Calculated properties

1. CdCoO$_2$ (P4/mmm): vdW-DF2 elastic constant C12 103.2 GPa, elastic constant C13 94.95 GPa, elastic constant C33 128.2 GPa, elastic constant C44 44.42 GPa, largest spin moment on one atom 2.547 μB, Poisson's ratio (Hill average) 0.369
2. MgMnRhPt (F-43m): r²SCAN elastic constant C12 119.7 GPa, elastic constant C44 97.31 GPa, largest spin moment on one atom 4.051 μB, Poisson's ratio (Hill average) 0.290, longitudinal speed of sound in a polycrystal 4.874 km/s, transverse speed of sound in a polycrystal 2.650 km/s
3. Hf$_8$Ru$_3$Au (P4/mmm): GGA-PBEsol (remark: doubtful) elastic constant C12 90.82 GPa
4. TiFe$_2$Zn (P4/mmm): GGA-PBEsol (remark: doubtful) elastic constant C12 130.7 GPa, elastic constant C13 124.7 GPa, elastic constant C33 291.4 GPa, elastic constant C44 78.89 GPa, largest spin moment on one atom 1.580 μB, Poisson's ratio (Hill average) 0.318